First-principles data

When monoclinic (P21/c) HfO2 with Al on 6.25% of the cation sites and Nb on 6.25% of the cation sites (clamped to the polar phase's (001) plane at +2% biaxial strain, in its own lowest orientation, one quasi-random Hf28Al2Nb2O64 cell) is calculated with GGA-PBEsol (remark: not checked against measurements), the mean strain-clamped static permittivity, electronic plus ionic is 19.3, the clamped out-of-plane static permittivity, with the long and twofold axes both in the film plane is 21.9, the average high-frequency dielectric constant ε∞ is 5.00, the minimum principal value of the static relative permittivity tensor at fixed strain is 16.2, the middle eigenvalue of the static dielectric tensor at fixed strain is 19.7 and the largest principal static dielectric constant at fixed strain is 22.0. When anatase TiO2 with 1 Si for Ti in 16 formula units (stress-free, space group P-4m2, the ideal anatase cell's axes a ≤ b, single domain at 0 K and fixed strain) is calculated with r2SCAN+rVV10 with PBEsol's Born charges and ε∞ (remark: this method missed its lab check), the ⟨εs⟩ is 41.9, the total (electronic + ionic) dielectric constant along a is 50.0, the static εr along b is 50.0 and the static permittivity parallel to the c axis is 25.6. We ran r2SCAN+rVV10 on aluminum and silicon co-doped monoclinic Hf0.5Zr0.5O2 (P21/c) on 12.5% and 6.25% of cation sites respectively, with 3.12% of O sites vacant for charge compensation (stress-free, one quasi-random Hf13Zr13Al4Si2O62 cell) and found that its mean strain-clamped static permittivity, electronic plus ionic is 17.5, its minimum principal value of the static relative permittivity tensor at fixed strain is 15.4, its middle eigenvalue of the static dielectric tensor at fixed strain is 18.2 and its largest principal static dielectric constant at fixed strain is 18.8. We ran DFT-LDA on Ba-site-substituted BaZrO3 in the perovskite structure (6 Ca per 8 f.u.) (one quasi-random cell, stress-free, space group P42mc, pseudocubic axes a ≤ b ≤ c, single domain at 0 K and fixed strain) (remark: the same calculation in r2SCAN+rVV10 missed its lab check; the perovskite cell's tilts and polarity may come from its cation order; a very soft mode makes the permittivity uncertain along one axis; the cell is polar, so this may be a frozen ferroelectric's response) and found that its ⟨εs⟩ is 66.6, its total (electronic + ionic) dielectric constant along a is 32.1, its static εr along b is 83.8 and its static permittivity parallel to the c axis is 83.8. When P42/nmc tetragonal HfO2, Ca on 6.25% of cation sites, compensating O vacancies on 3.12% of O sites (clamped to the polar phase's (001) plane at +2% biaxial strain, in its own lowest orientation, one quasi-random Hf30Ca2O62 cell) is calculated with r2SCAN+rVV10 (remark: this method missed its lab check; the tetragonal cell is distorted, and is tetragonal only on average), the mean strain-clamped static permittivity, electronic plus ionic is 31.0, the static permittivity normal to the film at fixed strain, with its fourfold axis in the film's plane is 37.6, the minimum principal value of the static relative permittivity tensor at fixed strain is 22.5, the middle eigenvalue of the static dielectric tensor at fixed strain is 30.1 and the largest principal static dielectric constant at fixed strain is 40.4. We ran r2SCAN+rVV10 on polar orthorhombic (Pca21) HfO2 ((001) film at -1% biaxial strain) (remark: not checked against measurements) and found that its mean strain-clamped static permittivity, electronic plus ionic is 20.1, its ε⊥ (static, normal to the film plane, fixed strain) is 20.8, its average high-frequency dielectric constant ε∞ is 4.74, its static dielectric constant along the long a axis at fixed strain is 18.0, its strain-clamped static dielectric constant εbb is 21.6 and its static k value along the polar c axis at fixed strain is 20.8. We ran DFT-LDA on Ca-substituted polar orthorhombic Hf0.5Zr0.5O2 with Ca on 3.12% of cation sites and 1.56% of the O sites vacant to compensate it ((111) film at -3% biaxial strain, one quasi-random Zr16Hf15CaO63 cell) (remark: not checked against measurements) and found that its mean strain-clamped static permittivity, electronic plus ionic is 23.6, its ε⊥ (static, normal to the film plane, fixed strain) is 25.0, its average high-frequency dielectric constant ε∞ is 5.28, its static dielectric constant along the long a axis at fixed strain is 19.0, its strain-clamped static dielectric constant εbb is 23.3 and its static k value along the polar c axis at fixed strain is 28.4. We ran HSE on P42/nmc tetragonal Hf0.5Zr0.5O2, Dy on 12.5% of cation sites, compensating O vacancies on 3.12% of O sites (stress-free, one quasi-random Hf14Zr14Dy4O62 cell) (remark: the same calculation in r2SCAN+rVV10 missed its lab check; the tetragonal cell is distorted, and is tetragonal only on average; nearer to cubic than to tetragonal) and found that its mean strain-clamped static permittivity, electronic plus ionic is 30.2, its minimum principal value of the static relative permittivity tensor at fixed strain is 25.4, its middle eigenvalue of the static dielectric tensor at fixed strain is 31.0 and its largest principal static dielectric constant at fixed strain is 34.2. When HfO2 with the monoclinic P21/c structure, Ni acceptors on 6.25% of the cation sublattice, O-site vacancies (3.12%) providing charge compensation (stress-free, one quasi-random Hf30Ni2O62 cell) is calculated with r²SCAN, the mean strain-clamped static permittivity, electronic plus ionic is 16.9, the minimum principal value of the static relative permittivity tensor at fixed strain is 14.3, the middle eigenvalue of the static dielectric tensor at fixed strain is 17.6 and the largest principal static dielectric constant at fixed strain is 18.8. We ran HSE on substoichiometric polar Pca2_1 HfO2 with uncompensated oxygen vacancies occupying 3.12% of the O sublattice (stress-free, Hf32O62 cell) (remark: not checked against measurements) and found that its mean strain-clamped static permittivity, electronic plus ionic is 20.9, its average high-frequency dielectric constant ε∞ is 4.72, its static dielectric constant along the long a axis at fixed strain is 18.7, its strain-clamped static dielectric constant εbb is 22.7 and its static k value along the polar c axis at fixed strain is 21.5. When HfO2 with the monoclinic P21/c structure, Y acceptors on 6.25% of the cation sublattice, O-site vacancies (1.56%) providing charge compensation (clamped to the polar phase's (001) plane at +3% biaxial strain, in its own lowest orientation, one quasi-random Hf30Y2O63 cell) is calculated with r2SCAN+rVV10 (remark: not checked against measurements), the mean strain-clamped static permittivity, electronic plus ionic is 17.6, the clamped out-of-plane static permittivity, with the long and twofold axes both in the film plane is 19.2, the average high-frequency dielectric constant ε∞ is 4.50, the minimum principal value of the static relative permittivity tensor at fixed strain is 15.1, the middle eigenvalue of the static dielectric tensor at fixed strain is 18.3 and the largest principal static dielectric constant at fixed strain is 19.4. When m-ZrO2 (P21/c) with Ce on 6.25% of cation sites, layered dopant ordering in contiguous cation planes normal to the polar-phase c axis (stress-free, Zr30Ce2O64 cell) is calculated with GGA-PBEsol, the mean strain-clamped static permittivity, electronic plus ionic is 21.5, the minimum principal value of the static relative permittivity tensor at fixed strain is 17.8, the middle eigenvalue of the static dielectric tensor at fixed strain is 22.3 and the largest principal static dielectric constant at fixed strain is 24.3. We ran r2SCAN+rVV10 with PBEsol's Born charges and ε∞ on Ruddlesden-Popper Sr3Zr2O7 ((001) film at -2% biaxial strain, space group Cmc21, the ideal Ruddlesden-Popper cell's axes a ≤ b, single domain at 0 K and fixed strain) (remark: not checked against measurements) and found that its ⟨εs⟩ is 26.7, its zero-frequency dielectric constant for E ⊥ film plane is 19.1, its total (electronic + ionic) dielectric constant along a is 30.5, its static εr along b is 30.5 and its static permittivity parallel to the c axis is 19.1. When polar orthorhombic (Pca21) HfO2 with Gd on 6.25% of the cation sites and compensating vacancies on 1.56% of the O sites ((001) film at +1% biaxial strain, one quasi-random Hf30Gd2O63 cell) is calculated with DFT-LDA (remark: not checked against measurements), the mean strain-clamped static permittivity, electronic plus ionic is 22.2, the ε⊥ (static, normal to the film plane, fixed strain) is 22.5, the average high-frequency dielectric constant ε∞ is 5.10, the static dielectric constant along the long a axis at fixed strain is 19.8, the strain-clamped static dielectric constant εbb is 24.4 and the static k value along the polar c axis at fixed strain is 22.5. We ran GGA-PBEsol on a rutile cell of 8 TiO2 formula units in which zirconium replaces 1 of the titanium atoms ((110) film clamped to the lattice of SnO2, space group P1, the ideal rutile cell's axes a ≤ b, single domain at 0 K and fixed strain) (remark: the same calculation in r2SCAN+rVV10 missed its lab check; functionals give different space groups; for one orientation of the dopants; the cell is polar, so this may be a frozen ferroelectric's response; undoped rutile TiO2 comes out much too soft) and found that its ⟨εs⟩ is 122, its zero-frequency dielectric constant for E ⊥ film plane is 80.5, its total (electronic + ionic) dielectric constant along a is 77.4, its static εr along b is 63.1 and its static permittivity parallel to the c axis is 225. We ran GGA-PBEsol on Sr-substituted polar orthorhombic Hf0.5Zr0.5O2 with Sr on 3.12% of cation sites and 1.56% of the O sites vacant to compensate it ((111) film at -2% biaxial strain, one quasi-random Zr16Hf15SrO63 cell) (remark: not checked against measurements) and found that its mean strain-clamped static permittivity, electronic plus ionic is 23.5, its ε⊥ (static, normal to the film plane, fixed strain) is 25.2, its average high-frequency dielectric constant ε∞ is 5.28, its static dielectric constant along the long a axis at fixed strain is 20.4, its strain-clamped static dielectric constant εbb is 24.6 and its static k value along the polar c axis at fixed strain is 25.5. We ran GGA-PBEsol on P42/nmc tetragonal ZrO2, Tm on 18.8% of cation sites, compensating O vacancies on 4.69% of O sites (stress-free, one quasi-random Zr26Tm6O61 cell) (remark: the same calculation in r2SCAN+rVV10 missed its lab check; nearer to cubic than to tetragonal) and found that its mean strain-clamped static permittivity, electronic plus ionic is 35.0, its minimum principal value of the static relative permittivity tensor at fixed strain is 32.4, its middle eigenvalue of the static dielectric tensor at fixed strain is 35.2 and its largest principal static dielectric constant at fixed strain is 37.2. When the P21/c monoclinic phase of Hf0.5Zr0.5O2 with Al dopants on 6.25% of cation sites and Ta co-dopants on 6.25% (clamped to the polar phase's (001) plane at -2% biaxial strain, in its own lowest orientation, one quasi-random Hf14Zr14Al2Ta2O64 cell) is calculated with GGA-PBEsol (remark: not checked against measurements), the mean strain-clamped static permittivity, electronic plus ionic is 19.1, the static permittivity normal to the film at fixed strain, with its long axis along the film's normal and its twofold axis in the film's plane is 16.2, the average high-frequency dielectric constant ε∞ is 5.16, the minimum principal value of the static relative permittivity tensor at fixed strain is 15.9, the middle eigenvalue of the static dielectric tensor at fixed strain is 20.5 and the largest principal static dielectric constant at fixed strain is 20.9. We ran DFT-LDA on ZrO2:Ce (12.5 cat%) in the monoclinic P21/c phase (clamped to the polar phase's (001) plane at 0% biaxial strain, in its own lowest orientation, one quasi-random Zr28Ce4O64 cell) (remark: not checked against measurements) and found that its mean strain-clamped static permittivity, electronic plus ionic is 21.0, its static permittivity normal to the film at fixed strain, with its long axis along the film's normal and its twofold axis in the film's plane is 17.8, its average high-frequency dielectric constant ε∞ is 5.60, its minimum principal value of the static relative permittivity tensor at fixed strain is 17.7, its middle eigenvalue of the static dielectric tensor at fixed strain is 21.9 and its largest principal static dielectric constant at fixed strain is 23.4. We ran DFT-LDA on Al–Sc co-doped polar o-phase Hf0.5Zr0.5O2 (Pca2_1) with Al on 3.12% and Sc on 3.12% of cation sites, compensated by vacancies on 1.56% of O sites (stress-free, one quasi-random Hf15Zr15AlScO63 cell) and found that its mean strain-clamped static permittivity, electronic plus ionic is 23.0, its static dielectric constant along the long a axis at fixed strain is 19.5, its strain-clamped static dielectric constant εbb is 24.7 and its static k value along the polar c axis at fixed strain is 24.8. When a rutile TiO2 supercell (8 formula units) containing 1 oxygen vacancy and 2 B substituting for Ti (lowest arrangement found, stress-free, space group P1, the ideal rutile cell's axes a ≤ b, single domain at 0 K and fixed strain) is calculated with GGA-PBEsol (remark: the same calculation in r2SCAN+rVV10 missed its lab check; the rutile cell is probably only metastable; the cell is polar, so this may be a frozen ferroelectric's response; undoped rutile TiO2 comes out much too soft), the ⟨εs⟩ is 34.3, the total (electronic + ionic) dielectric constant along a is 30.6, the static εr along b is 30.1 and the static permittivity parallel to the c axis is 42.1. We ran r²SCAN on t-phase (P42/nmc) HfO2 with Zr dopants on 50% of cation sites filling adjacent cation planes in turn, planes normal to c in the polar phase (stress-free, Hf16Zr16O64 cell) (remark: the same calculation in r2SCAN+rVV10 missed its lab check; functionals disagree widely) and found that its mean strain-clamped static permittivity, electronic plus ionic is 77.5, its minimum principal value of the static relative permittivity tensor at fixed strain is 17.4, its middle eigenvalue of the static dielectric tensor at fixed strain is 104.5 and its largest principal static dielectric constant at fixed strain is 110.7. When P42/nmc tetragonal Hf0.5Zr0.5O2, Sc on 12.5% of cation sites, compensating O vacancies on 3.12% of O sites (clamped to the polar phase's (111) plane at -2% biaxial strain, in its own lowest orientation, one quasi-random Hf14Zr14Sc4O62 cell) is calculated with r2SCAN+rVV10 (remark: this method missed its lab check), the mean strain-clamped static permittivity, electronic plus ionic is 35.4, the clamped static out-of-plane κ for a fourfold axis about 55° to the film normal is 42.6, the minimum principal value of the static relative permittivity tensor at fixed strain is 20.5, the middle eigenvalue of the static dielectric tensor at fixed strain is 31.3 and the largest principal static dielectric constant at fixed strain is 54.5. We ran HSE on monoclinic (P21/c) HfO2 with N on 3.12% of the anion sites and F on 3.12% of the anion sites (stress-free, Hf32O60N2F2 cell) and found that its mean strain-clamped static permittivity, electronic plus ionic is 16.8, its minimum principal value of the static relative permittivity tensor at fixed strain is 14.5, its middle eigenvalue of the static dielectric tensor at fixed strain is 17.5 and its largest principal static dielectric constant at fixed strain is 18.4. We ran r2SCAN+rVV10 with PBEsol's Born charges and ε∞ on Al-doped rutile TiO2 with 1 Al replacing Ti and 1 interstitial H per 8 formula units (lowest arrangement found, (101) film clamped to the lattice of MoO2, space group P1, the ideal rutile cell's axes, single domain at 0 K and fixed strain) (remark: this method missed its lab check; for one orientation of the dopants; the cell is polar, so this may be a frozen ferroelectric's response; undoped rutile TiO2 comes out much too soft) and found that its ⟨εs⟩ is 71.6, its zero-frequency dielectric constant for E ⊥ film plane is 69.5, its total (electronic + ionic) dielectric constant along a is 48.8, its static εr along b is 61.8 and its static permittivity parallel to the c axis is 104. When a rutile TiO2 supercell (8 formula units) containing 1 oxygen vacancy and 2 In substituting for Ti (lowest arrangement found, stress-free, space group Imm2, the ideal rutile cell's axes a ≤ b, single domain at 0 K and fixed strain) is calculated with r2SCAN+rVV10 with PBEsol's Born charges and ε∞ (remark: this method missed its lab check; undoped rutile TiO2 comes out much too soft), the ⟨εs⟩ is 34.0, the total (electronic + ionic) dielectric constant along a is 34.6, the static εr along b is 34.6 and the static permittivity parallel to the c axis is 32.8. When Sr-substituted polar orthorhombic HfO2 with Sr on 3.12% of cation sites and 1.56% of the O sites vacant to compensate it ((111) film at 0% biaxial strain, one quasi-random Hf31SrO63 cell) is calculated with r²SCAN (remark: not checked against measurements), the mean strain-clamped static permittivity, electronic plus ionic is 21.8, the ε⊥ (static, normal to the film plane, fixed strain) is 22.1, the average high-frequency dielectric constant ε∞ is 4.65, the static dielectric constant along the long a axis at fixed strain is 19.5, the strain-clamped static dielectric constant εbb is 23.1 and the static k value along the polar c axis at fixed strain is 22.7. We ran GGA-PBEsol on La-substituted polar orthorhombic ZrO2 with La on 6.25% of cation sites and 1.56% of the O sites vacant to compensate it ((111) film at -2% biaxial strain, one quasi-random Zr30La2O63 cell) (remark: not checked against measurements) and found that its mean strain-clamped static permittivity, electronic plus ionic is 27.7, its ε⊥ (static, normal to the film plane, fixed strain) is 29.8, its average high-frequency dielectric constant ε∞ is 5.45, its static dielectric constant along the long a axis at fixed strain is 23.1, its strain-clamped static dielectric constant εbb is 28.0 and its static k value along the polar c axis at fixed strain is 32.1. We ran r2SCAN+rVV10 with PBEsol's Born charges and ε∞ on rutile TiO2 with 1 In for Ti and 1 P for Ti in 8 formula units (lowest arrangement found, stress-free, space group Cm, the ideal rutile cell's axes a ≤ b, single domain at 0 K and fixed strain) (remark: this method missed its lab check; the cell is polar, so this may be a frozen ferroelectric's response; undoped rutile TiO2 comes out much too soft) and found that its ⟨εs⟩ is 89.2, its total (electronic + ionic) dielectric constant along a is 100, its static εr along b is 100 and its static permittivity parallel to the c axis is 66.6. We ran HSE on P42/nmc-phase Hf0.5Zr0.5O2 with 3.12% Ge cation substitution and uncompensated vacancies on 1.56% of the O sites (stress-free, one quasi-random Zr16Hf15GeO63 cell) (remark: the same calculation in r2SCAN+rVV10 missed its lab check; the tetragonal cell is distorted, and is tetragonal only on average; functionals disagree widely) and found that its mean strain-clamped static permittivity, electronic plus ionic is 33.6, its minimum principal value of the static relative permittivity tensor at fixed strain is 21.3, its middle eigenvalue of the static dielectric tensor at fixed strain is 37.9 and its largest principal static dielectric constant at fixed strain is 41.7. We ran r2SCAN+rVV10 on ZrO2 with the monoclinic P21/c structure, Sc acceptors on 6.25% of the cation sublattice, O-site vacancies (1.56%) providing charge compensation (clamped to the polar phase's (001) plane at -3% biaxial strain, in its own lowest orientation, one quasi-random Zr30Sc2O63 cell) (remark: not checked against measurements) and found that its mean strain-clamped static permittivity, electronic plus ionic is 18.2, its static permittivity normal to the film at fixed strain, with its long axis along the film's normal and its twofold axis in the film's plane is 15.9, its average high-frequency dielectric constant ε∞ is 4.87, its minimum principal value of the static relative permittivity tensor at fixed strain is 15.7, its middle eigenvalue of the static dielectric tensor at fixed strain is 19.0 and its largest principal static dielectric constant at fixed strain is 19.8. We ran DFT-LDA on Pca2₁ ZrO2 with Y on 6.25% and Nb on 6.25% of the cation sites ((001) film at +2% biaxial strain, one quasi-random Zr28Y2Nb2O64 cell) (remark: not checked against measurements) and found that its mean strain-clamped static permittivity, electronic plus ionic is 27.7, its ε⊥ (static, normal to the film plane, fixed strain) is 28.2, its average high-frequency dielectric constant ε∞ is 5.54, its static dielectric constant along the long a axis at fixed strain is 23.3, its strain-clamped static dielectric constant εbb is 31.6 and its static k value along the polar c axis at fixed strain is 28.2.